Simulation summary

[r2SCAN+rVV10] PuTlGe₂Br₈ [P1̄]: electron mass (at 13° from the normal to the ac plane) = 16 m_e, electron mass (at 12° from a) = 19 m_e
[r2SCAN+U] Cr₂AgO₆ [P1̄]: bulk over shear modulus = 2.03, longitudinal sound speed = 3.22 km/s, transverse sound speed = 1.76 km/s, mean sound speed = 1.96 km/s, Debye temperature = 237 K, minimum lattice thermal conductivity = 0.62 W/(m K)